Q: What does GGA-PBEsol give for a Sb-on-Te substitution (site 2 of 2) in a sheet of ordered GeTe0.75Se0.25 (doped with 16.7% antimony) (remark: doubtful)?
A: The work function is 4.32 eV.

Q: What does vdW-DF give for the (001) surface of C49 HfSi2 (Cmcm) (3.6 Å film)?
A: The work function is 4.13 eV.
Experiment gives HfSi2 (Cmcm) a work function of 4.51 eV (298 K).

Q: What does GGA-PBE give for MgPb(11-20) surface (R-3m, No. 166) (3.6 Å thick layer)?
A: The surface energy per unit area is 0.47 J m⁻².

Task: estimate the GGA-PBEsol result for a free-standing 2D crystal of NbWMoS6 (Cm, No. 8) (2-layer stack).
Answer: work function 5.94 eV